Simulation summary

Q: What does LAK on r2SCAN geometries give for an O atom (bonded to 3 In; 3.56 Å from the defect) at an O vacancy with one H 3.6 Å away (charge -1; as H on metal; the missing O was bonded to 3 In and 1 Zn; the metals nearest to the vacant site are In at 1.7 Å, In at 2.0 Å, In at 2.3 Å, In at 3.5 Å and In at 3.9 Å) in amorphous In-Ga-Zn-O (In:Ga:Zn = 10:1:1) (remark: such values missed their lab check; a learned potential made the glass; it may ionize in a larger cell; metals trap two of the electrons, and in HSE06 such forms are almost never as stable as charge +1)?
A: The ¹⁷O quadrupole coupling constant (C_Q) is -4.79 MHz.

Task: estimate the r²SCAN result for an O atom (bonded to 2 In and 2 Zn; 3.48 Å from the defect) at interstitial H (charge +1; as a hydroxyl; nearest metals Zn at 2.3 Å, Zn at 2.4 Å, Zn at 2.5 Å, In at 2.6 Å and Zn at 2.7 Å) in a-In-Zn-O (cation ratio In:Zn = 1:2) (remark: such values missed their lab check; a learned potential made the glass; includes a lasting rearrangement of the glass; the sign means little, as η is near 1).
Answer: ¹⁷O quadrupole coupling constant (C_Q) 1.39 MHz and EFG tensor asymmetry 0.90